crystal & symmetry & theory & result \\
\hline
FeHf$_2$ZrN$_5$ & Cmcm & DFT (r2SCAN) & ρ$_{calc}$ 9.30 g cm⁻³; formation energy with respect to competing phases 80 meV per atom; cohesive energy per atom 6.62 eV per atom; Fermi-level density of states 0.17 per eV per atom \\
Zr$_2$ON$_2$ & Immm & DFT (r2SCAN) & ρ$_{calc}$ 5.37 g cm⁻³; cohesive energy per atom 7.05 eV per atom \\
La$_3$AgO$_5$ & P6$_3$/mcm & DFT (r2SCAN) & net magnetization 0.00 μB per atom \\
CaSn$_8$ & R$\bar{3}$m & DFT (r2SCAN) & average volume per atom 34.2 A^3/atom \\